First-principles data

compound & space group & case & functional & density of states within about 0.2 eV of the Fermi level [states/eV per atom] & energy relative to the unstrained cell [meV/atom] & mean in-plane stress, positive in tension [GPa] \\
\hline
tetragonal BaCuSn$_3$ & I4mm, #107 & +1% biaxial strain in the (100) plane & BEEF-vdW & 0.302 & 0.873 & 0.491 \\